gas-phase dissociative electron attachment e⁻ + SiCl3(NEt2) → SiCl3⁻ + NEt2; PBE0-D3(BJ)//ωB97X-D3(BJ) (remark: not checked against measurements); 0 K thermochemical threshold energy 1.14 eV
formation of the AsH₃⁺/GaH₃⁻ ion pair in electron collisions with free GaH₃(AsH₃) molecules; B2GP-PLYP-D3(BJ)//ωB97X-D3(BJ) (remark: not checked against measurements); 0 K thermochemical threshold energy 9.85 eV
gas-phase dissociative electron attachment e⁻ + tBuNH2 → CH3C(CH2)(CH3)NH2 + H⁻, parent molecule: tert-butylamine; CCSD(T)//ωB97X-D3(BJ) (remark: not checked against measurements); 0 K thermochemical threshold energy 3.60 eV
electron-impact fragmentation of SiF(OSiH₃) gas into the positive ion SiF⁺ and the negative ion SiH₃O⁻; ωB97M-V//ωB97X-D3(BJ) (remark: not checked against measurements); 0 K thermochemical threshold energy 9.71 eV
gas-phase ion-pair formation e⁻ + Mg(OH)(OiPr) → Mg(OiPr)⁺ (rearranged) + OH⁻ + e⁻; r²SCAN-D4//ωB97X-D3(BJ) (remark: not checked against measurements); 0 K thermochemical threshold energy 9.94 eV
the gas-phase ion-pair formation e⁻ + SiMe3(CF3) → SiMe2(CF3)⁺ + CH3⁻ + e⁻; r²SCAN-D4//ωB97X-D3(BJ) (remark: not checked against measurements); 0 K thermochemical threshold energy 11.15 eV
gas-phase dissociative electron attachment e⁻ + i-C4H10 → tBu⁻ + H, parent molecule: isobutane; r²SCAN-D4//ωB97X-D3(BJ) (remark: not checked against measurements); 0 K thermochemical threshold energy 4.01 eV
the gas-phase ion-pair formation e⁻ + TaF5(OH2) → TaF4(OH2)⁺ + F⁻ + e⁻; B2GP-PLYP-D3(BJ)//ωB97X-D3(BJ) (remark: not checked against measurements); 0 K thermochemical threshold energy 9.49 eV